Calculations on BaZnGa (P-6m2) with HISS yield a lowest optical phonon at the zone centre (negative if imaginary) of 77.52 cm⁻¹.

With DFT-PBEsol, we obtain for ordered Hg₀.₂Zn₀.₈Te (Imm2) a lowest optical phonon at the zone centre (negative if imaginary) of 26.19 cm⁻¹.

With DFT-r2SCAN, we obtain for Ba₃Hf₂O₇ (I4/mmm) a lowest optical phonon at the zone centre (negative if imaginary) of 64.43 cm⁻¹.

With DFT-r2SCAN, we obtain for MnCoF6 (R-3) (remark: not the ground state) a lowest optical phonon at the zone centre (negative if imaginary) of 130.3 cm⁻¹.

With PET-OMat-S (machine-learned potential), we obtain for Ti₃NbRu₄ (P4/mmm) a lowest optical phonon at the zone centre (negative if imaginary) of 80.68 cm⁻¹.

Calculations on Ba2TiPbO6 (Amm2) with DFT-PBEsol yield a lowest optical phonon at the zone centre (negative if imaginary) of 76.41 cm⁻¹.

With DFT-r2SCAN, we obtain for SbGa₂Al₃As₆ (P3m1) a lowest optical phonon at the zone centre (negative if imaginary) of -32.34 cm⁻¹.

Calculations on MgLa₂TiO₆ (C2/m) with DFT-r2SCAN yield a lowest optical phonon at the zone centre (negative if imaginary) of 83.74 cm⁻¹, a mean electronic relative permittivity of 4.851 and a long-wavelength refractive index (mean over directions) of 2.202.